Simulation summary

## oxygen vacancy with incorporated fluorine near the interface of amorphous SiO2 on amorphous InGaZnO4, model 2, 6.6 Å into the amorphous InGaZnO4 from interface 1
HSE06 results
remark: one site in one model; not checked against measurements
binding energy (positive if bound) relative to interstitial F 7.0 Å into the amorphous InGaZnO4, Fermi level at the CBM of amorphous InGaZnO4: 2.14 eV